trigonal tellurium, under biaxial strain of -1% in the (0001) plane by PET-MAD-S 1.6 (machine-learned potential) → E_strain 0.449 meV per atom, direction-averaged in-plane stress σip (positive for tension) -0.210 GPa
wurtzite MgTe (space group P63mc), -1% biaxial strain in the (11-20) plane by PBE → E_strain 1.105 meV per atom, direction-averaged in-plane stress σip (positive for tension) -0.500 GPa
WMoCuAl5 (space group P4/mmm), +1.6% biaxial strain in the (001) plane, other dimensions held by PW91 → E_strain 8.710 meV per atom, direction-averaged in-plane stress σip (positive for tension) 5.690 GPa
tetragonal SrCaTi₂O₆ (space group #121), under biaxial strain of -1.2% in the (001) plane by PBEsol → E_strain 3.327 meV per atom, direction-averaged in-plane stress σip (positive for tension) -3.946 GPa
tetragonal HfZr₂TaO₈ (space group #115), -3% biaxial strain in (100), no Poisson relaxation by PBEsol → E_strain 29.90 meV per atom, direction-averaged in-plane stress σip (positive for tension) -14.81 GPa
trigonal Cu₂ZnSnO₄ (space group #164), under biaxial strain of -1.5% in the (0001) plane by SevenNet-0 (machine-learned potential) → E_strain 2.349 meV per atom, direction-averaged in-plane stress σip (positive for tension) -1.825 GPa
orthorhombic CoNi₃Si₂ (space group #26), sheared by +1.5% between the [100] and [010] axes by SevenNet-0 (machine-learned potential) → E_strain 0.384 meV per atom, shear stress component 0.751 GPa
orthorhombic CuGaPCl (space group #24), +2% biaxial strain in (100), no Poisson relaxation by PBEsol → E_strain 2.901 meV per atom, direction-averaged in-plane stress σip (positive for tension) 1.696 GPa
tetragonal HfZrGe₂O₈ (space group #82), -4.5% axial strain in the [001] direction by PBEsol → E_strain 20.14 meV per atom, stress along the uniaxial loading direction (positive for tension) -14.08 GPa
rhombohedral GeGa₂Te₄ (space group #166), under biaxial strain of +0.8% in the (0001) plane by rev-vdW-DF2 (remark: doubtful) → E_strain 0.834 meV per atom
gallium monoselenide, atomically thin sheet, +3% in-plane uniaxial strain perpendicular to the shortest lattice vector, other dimensions fixed by r²SCAN+D3(BJ)-ATM → E_strain 6.828 meV per atom, uniaxial stress as force per unit width (positive for tension) 2.322 N/m
tetragonal KLaMg₂O₄ (space group #123), under biaxial strain of +1.5% in the (001) plane by PBEsol → E_strain 5.934 meV per atom, direction-averaged in-plane stress σip (positive for tension) 4.478 GPa
WS2, sheet, +2% biaxial strain in its plane by rev-vdW-DF2 → E_strain 11.88 meV per atom, mean in-plane stress (σxx + σyy)/2 (negative in compression) 2.979 N/m
stannous sulfide, atomically thin sheet, strained +3% along both in-plane axes by LDA → E_strain 11.77 meV per atom, mean in-plane stress (σxx + σyy)/2 (negative in compression) 1.505 N/m
orthorhombic CoPd (space group #65), +1% axial strain in the [001] direction by MACE-MPA-0 (machine-learned potential) → E_strain 0.430 meV per atom, stress along the uniaxial loading direction (positive for tension) 1.030 GPa
monoclinic CoCdSb₂S₂ (space group #6), -3% biaxial strain in (001), no Poisson relaxation by LDA (remark: doubtful) → E_strain 24.45 meV per atom
rhombohedral LuGa₂AlS₆ (space group #146), under biaxial strain of +4.5% in the (0001) plane by MACE-MPA-0+D3(BJ) (machine-learned potential) → E_strain 38.70 meV per atom, direction-averaged in-plane stress σip (positive for tension) 6.857 GPa
monoclinic cuprous tetrachloroaluminate (space group #10), +1.2% axial strain in the [100] direction by HSE06 (remark: doubtful: it includes the strain energy of another functional's geometry) → E_strain -2.187 meV per atom
4H-Ge (space group P63/mmc), +1.5% biaxial strain in the (0001) plane by Tersoff (force field) → E_strain 5.673 meV per atom, direction-averaged in-plane stress σip (positive for tension) 2.606 GPa
LuLaTe₆, atomically thin sheet, strained -2.4% along both in-plane axes by PET-OMAD-S (machine-learned potential) → E_strain 15.78 meV per atom, mean in-plane stress (σxx + σyy)/2 (negative in compression) -4.827 N/m
rhombohedral Si₅C₃Ge₂ (space group #160), sheared by +3.38% between the [0001] and [11̄00] axes by PET-OMAD-S (machine-learned potential) → E_strain 2.888 meV per atom, shear stress component 1.938 GPa
trigonal RhCo₆Ni₅ (space group #156), +0.8% axial strain in the [0001] direction by MACE-MPA-0 (machine-learned potential) → E_strain 0.704 meV per atom, stress along the uniaxial loading direction (positive for tension) 2.480 GPa
monoclinic SnSiO₄ (space group #4), under biaxial strain of -0.5% in the (010) plane by rigid-ion Morse (force field) (remark: doubtful: it relaxed to a cell whose proportions differ from the given one's by over 8%) → E_strain 0.104 meV per atom, direction-averaged in-plane stress σip (positive for tension) -0.249 GPa
cubic Tl₃VSe₄ (space group #217), under biaxial strain of -3% in the (001) plane by LDA → E_strain 10.58 meV per atom, direction-averaged in-plane stress σip (positive for tension) -2.170 GPa
Zn2SnGeO6 (space group R3), -1.5% biaxial strain in the (10-10) plane by PBE → E_strain 4.970 meV per atom, direction-averaged in-plane stress σip (positive for tension) -4.806 GPa
SnGeSi2O8 (space group Imm2), +1.2% biaxial strain in the (100) plane by PBEsol → E_strain 4.916 meV per atom, direction-averaged in-plane stress σip (positive for tension) 7.180 GPa
orthorhombic ZrNb₃ (space group #65), under biaxial strain of +2.4% in the (001) plane by PET-OMat-S (machine-learned potential) → E_strain 8.719 meV per atom, direction-averaged in-plane stress σip (positive for tension) 3.080 GPa
rhombohedral HfSiC₂ (space group #160), under biaxial strain of -1.5% in the (0001) plane by SevenNet-l3i5+D3(BJ) (machine-learned potential) → E_strain 6.566 meV per atom, direction-averaged in-plane stress σip (positive for tension) -5.505 GPa
CuInAl4S8 (space group R3m), -1.5% biaxial strain in the (11-20) plane by SevenNet-0 (machine-learned potential) → E_strain 4.045 meV per atom, direction-averaged in-plane stress σip (positive for tension) -2.327 GPa
In3AlN4 (space group Pm), -2.25% uniaxial strain along [010] by PBE → E_strain 4.327 meV per atom, stress along the uniaxial loading direction (positive for tension) -4.101 GPa
orthorhombic BaSrZr₂O₆ (space group #38), sheared by +3.38% between the [100] and [010] axes by MACE-MPA-0 (machine-learned potential) → E_strain 3.900 meV per atom, shear stress component 2.444 GPa
orthorhombic MgCdHF₃ (space group #63), under biaxial strain of +0.5% in the (001) plane by PBEsol → E_strain 0.045 meV per atom, direction-averaged in-plane stress σip (positive for tension) 0.495 GPa